Within AMSET without the carriers' screening of phonons (r²SCAN's bands fitted to HSE06's, with spin-orbit coupling), ScGaO3 (Pnma) is found to have a relative contribution of polar optical phonons to electron scattering in the pure crystal at 900 K of 99 %, an n-type power factor anisotropy at 900 K (AMSET, best-axis peak over worst-axis value at the same doping) of 1.5, a peak n-type thermoelectric power factor S²σ at 900 K along the most favorable axis, from AMSET of 1.7 μW/(cm K²), an electrical conductivity at an electron concentration of 10¹⁹ cm⁻³ and 900 K (AMSET) of 9 S/cm and a μe (n = 10¹⁹ cm⁻³, 900 K, AMSET) of 6 cm² V⁻¹ s⁻¹. Within AMSET without the carriers' screening of phonons (r²SCAN's bands fitted to HSE06's, with spin-orbit coupling), Rb2WO4 (C2/m) is found to have a relative contribution of polar optical phonons to electron scattering in the pure crystal at 900 K of 99 %, an n-type power factor anisotropy at 900 K (AMSET, best-axis peak over worst-axis value at the same doping) of 3.2, a peak n-type thermoelectric power factor S²σ at 900 K along the most favorable axis, from AMSET of 1.9 μW/(cm K²), an electrical conductivity at an electron concentration of 10¹⁹ cm⁻³ and 900 K (AMSET) of 4 S/cm and a μe (n = 10¹⁹ cm⁻³, 900 K, AMSET) of 3 cm² V⁻¹ s⁻¹. orthorhombic TlGaO₂ (Ima2, #46) was studied in AMSET without the carriers' screening of phonons (r²SCAN's bands fitted to HSE06's, with spin-orbit coupling), where its relative contribution of polar optical phonons to electron scattering in the pure crystal at 900 K equals 95 %, its n-type power factor anisotropy at 900 K (AMSET, best-axis peak over worst-axis value at the same doping) equals 1.6, its peak n-type thermoelectric power factor S²σ at 900 K along the most favorable axis, from AMSET equals 9.9 μW/(cm K²), its electrical conductivity at an electron concentration of 10¹⁹ cm⁻³ and 900 K (AMSET) equals 6 S/cm and its μe (n = 10¹⁹ cm⁻³, 900 K, AMSET) equals 4 cm² V⁻¹ s⁻¹. Within AMSET without the carriers' screening of phonons (r²SCAN's bands fitted to HSE06's, with spin-orbit coupling), rhombohedral Mg₃In₂Se₆ (R3, #146) is found to have a relative contribution of polar optical phonons to electron scattering in the pure crystal at 900 K of 98 %, an n-type power factor anisotropy at 900 K (AMSET, best-axis peak over worst-axis value at the same doping) of 1.3, a peak n-type thermoelectric power factor S²σ at 900 K along the most favorable axis, from AMSET of 3.9 μW/(cm K²), an electrical conductivity at an electron concentration of 10¹⁹ cm⁻³ and 900 K (AMSET) of 48 S/cm and a μe (n = 10¹⁹ cm⁻³, 900 K, AMSET) of 30 cm² V⁻¹ s⁻¹. Within AMSET without the carriers' screening of phonons (r²SCAN's bands fitted to HSE06's, with spin-orbit coupling), tetragonal Sr₂ZnGe₂O₇ (P4̄2₁m, #113) is found to have a relative contribution of polar optical phonons to electron scattering in the pure crystal at 900 K of 100 %, an n-type power factor anisotropy at 900 K (AMSET, best-axis peak over worst-axis value at the same doping) of 1.1, a peak n-type thermoelectric power factor S²σ at 900 K along the most favorable axis, from AMSET of 2.0 μW/(cm K²), an electrical conductivity at an electron concentration of 10¹⁹ cm⁻³ and 900 K (AMSET) of 9 S/cm and a μe (n = 10¹⁹ cm⁻³, 900 K, AMSET) of 6 cm² V⁻¹ s⁻¹. rock-salt strontium polonide was studied in AMSET without the carriers' screening of phonons (r²SCAN's bands fitted to HSE06's, with spin-orbit coupling), where its relative contribution of polar optical phonons to electron scattering in the pure crystal at 900 K equals 97 %, its n-type power factor anisotropy at 900 K (AMSET, best-axis peak over worst-axis value at the same doping) equals 1.0, its peak n-type thermoelectric power factor S²σ at 900 K along the most favorable axis, from AMSET equals 16.1 μW/(cm K²), its electrical conductivity at an electron concentration of 10¹⁹ cm⁻³ and 900 K (AMSET) equals 22 S/cm and its μe (n = 10¹⁹ cm⁻³, 900 K, AMSET) equals 14 cm² V⁻¹ s⁻¹. triclinic Cu₂Zn₃Sb₄O₁₆ (P1, #1) was studied in AMSET without the carriers' screening of phonons (r²SCAN's bands fitted to HSE06's, with spin-orbit coupling), where its relative contribution of polar optical phonons to electron scattering in the pure crystal at 900 K equals 89 %, its n-type power factor anisotropy at 900 K (AMSET, best-axis peak over worst-axis value at the same doping) equals 3.1, its peak n-type thermoelectric power factor S²σ at 900 K along the most favorable axis, from AMSET equals 0.3 μW/(cm K²), its electrical conductivity at an electron concentration of 10¹⁹ cm⁻³ and 900 K (AMSET) equals 0.00 S/cm and its μe (n = 10¹⁹ cm⁻³, 900 K, AMSET) equals 0.0 cm² V⁻¹ s⁻¹. La3GaTe6 (Cmc21) was studied in AMSET without the carriers' screening of phonons (r²SCAN's bands fitted to HSE06's, with spin-orbit coupling), where its relative contribution of polar optical phonons to electron scattering in the pure crystal at 900 K equals 97 %, its n-type power factor anisotropy at 900 K (AMSET, best-axis peak over worst-axis value at the same doping) equals 6.8, its peak n-type thermoelectric power factor S²σ at 900 K along the most favorable axis, from AMSET equals 10.7 μW/(cm K²), its electrical conductivity at an electron concentration of 10¹⁹ cm⁻³ and 900 K (AMSET) equals 9 S/cm and its μe (n = 10¹⁹ cm⁻³, 900 K, AMSET) equals 6 cm² V⁻¹ s⁻¹. Within AMSET without the carriers' screening of phonons (r²SCAN's bands fitted to HSE06's, with spin-orbit coupling), Ag2InAlSe2S2 (C2) is found to have a relative contribution of polar optical phonons to electron scattering in the pure crystal at 900 K of 93 %, an n-type power factor anisotropy at 900 K (AMSET, best-axis peak over worst-axis value at the same doping) of 1.0, a peak n-type thermoelectric power factor S²σ at 900 K along the most favorable axis, from AMSET of 4.8 μW/(cm K²), an electrical conductivity at an electron concentration of 10¹⁹ cm⁻³ and 900 K (AMSET) of 73 S/cm and a μe (n = 10¹⁹ cm⁻³, 900 K, AMSET) of 45 cm² V⁻¹ s⁻¹. tetragonal ZnBeTe₂ (P4̄m2, #115) (temperature: 900, carriers: electrons, doping: 19) was studied in r²SCAN, where its relative contribution of polar optical phonons to electron scattering in the pure crystal at 900 K equals 92 %, its electron POP scattering rate at 900 K (undoped crystal) equals 103.0 per ps, its electrical conductivity at an electron concentration of 10¹⁹ cm⁻³ and 900 K (AMSET) equals 48 S/cm, its conduction-band deformation potential equals 2.0 eV and its high-frequency dielectric constant used as input to AMSET equals 7.4. tetragonal Sc₂UO₆ (P4₂/mnm, #136) was studied in AMSET without the carriers' screening of phonons (r²SCAN's bands fitted to HSE06's, with spin-orbit coupling), where its relative contribution of polar optical phonons to electron scattering in the pure crystal at 900 K equals 89 %, its n-type power factor anisotropy at 900 K (AMSET, best-axis peak over worst-axis value at the same doping) equals 1.7, its peak n-type thermoelectric power factor S²σ at 900 K along the most favorable axis, from AMSET equals 0.1 μW/(cm K²), its electrical conductivity at an electron concentration of 10¹⁹ cm⁻³ and 900 K (AMSET) equals 0.00 S/cm and its μe (n = 10¹⁹ cm⁻³, 900 K, AMSET) equals 0.0 cm² V⁻¹ s⁻¹. Within AMSET without the carriers' screening of phonons (r²SCAN's bands fitted to HSE06's, with spin-orbit coupling), 2H-SnS2 (P-3m1) is found to have a relative contribution of polar optical phonons to electron scattering in the pure crystal at 900 K of 88 %, an n-type power factor anisotropy at 900 K (AMSET, best-axis peak over worst-axis value at the same doping) of 6.2, a peak n-type thermoelectric power factor S²σ at 900 K along the most favorable axis, from AMSET of 28.5 μW/(cm K²), an electrical conductivity at an electron concentration of 10¹⁹ cm⁻³ and 900 K (AMSET) of 20 S/cm and a μe (n = 10¹⁹ cm⁻³, 900 K, AMSET) of 12 cm² V⁻¹ s⁻¹. Within AMSET without the carriers' screening of phonons (r²SCAN's bands fitted to HSE06's, with spin-orbit coupling), Al2BiP (I-42d) is found to have a relative contribution of polar optical phonons to electron scattering in the pure crystal at 900 K of 87 %, an n-type power factor anisotropy at 900 K (AMSET, best-axis peak over worst-axis value at the same doping) of 2.8, a peak n-type thermoelectric power factor S²σ at 900 K along the most favorable axis, from AMSET of 51.0 μW/(cm K²), an electrical conductivity at an electron concentration of 10¹⁹ cm⁻³ and 900 K (AMSET) of 96 S/cm and a μe (n = 10¹⁹ cm⁻³, 900 K, AMSET) of 60 cm² V⁻¹ s⁻¹. orthorhombic BaYAgTe₃ (Cmcm, #63) was studied in AMSET without the carriers' screening of phonons (r²SCAN's bands fitted to HSE06's, with spin-orbit coupling), where its relative contribution of polar optical phonons to electron scattering in the pure crystal at 900 K equals 99 %, its n-type power factor anisotropy at 900 K (AMSET, best-axis peak over worst-axis value at the same doping) equals 9.0, its peak n-type thermoelectric power factor S²σ at 900 K along the most favorable axis, from AMSET equals 13.0 μW/(cm K²), its electrical conductivity at an electron concentration of 10¹⁹ cm⁻³ and 900 K (AMSET) equals 14 S/cm and its μe (n = 10¹⁹ cm⁻³, 900 K, AMSET) equals 8 cm² V⁻¹ s⁻¹. Within AMSET without the carriers' screening of phonons (r²SCAN's bands fitted to HSE06's, with spin-orbit coupling), CsPO3 (P21/c) is found to have a relative contribution of polar optical phonons to electron scattering in the pure crystal at 900 K of 97 %, an n-type power factor anisotropy at 900 K (AMSET, best-axis peak over worst-axis value at the same doping) of 1.0, a peak n-type thermoelectric power factor S²σ at 900 K along the most favorable axis, from AMSET of 1.5 μW/(cm K²), an electrical conductivity at an electron concentration of 10¹⁹ cm⁻³ and 900 K (AMSET) of 6 S/cm and a μe (n = 10¹⁹ cm⁻³, 900 K, AMSET) of 4 cm² V⁻¹ s⁻¹. Within AMSET without the carriers' screening of phonons (r²SCAN's bands fitted to HSE06's, with spin-orbit coupling), BiAsO4 (I41/a) is found to have a relative contribution of polar optical phonons to electron scattering in the pure crystal at 900 K of 96 %, an n-type power factor anisotropy at 900 K (AMSET, best-axis peak over worst-axis value at the same doping) of 2.2, a peak n-type thermoelectric power factor S²σ at 900 K along the most favorable axis, from AMSET of 6.1 μW/(cm K²), an electrical conductivity at an electron concentration of 10¹⁹ cm⁻³ and 900 K (AMSET) of 4 S/cm and a μe (n = 10¹⁹ cm⁻³, 900 K, AMSET) of 2 cm² V⁻¹ s⁻¹. zincospiroffite (Zn₂Te₃O₈) was studied in AMSET without the carriers' screening of phonons (r²SCAN's bands fitted to HSE06's, with spin-orbit coupling), where its relative contribution of polar optical phonons to electron scattering in the pure crystal at 900 K equals 97 %, its n-type power factor anisotropy at 900 K (AMSET, best-axis peak over worst-axis value at the same doping) equals 4.6, its peak n-type thermoelectric power factor S²σ at 900 K along the most favorable axis, from AMSET equals 4.1 μW/(cm K²), its electrical conductivity at an electron concentration of 10¹⁹ cm⁻³ and 900 K (AMSET) equals 1 S/cm and its μe (n = 10¹⁹ cm⁻³, 900 K, AMSET) equals 1 cm² V⁻¹ s⁻¹.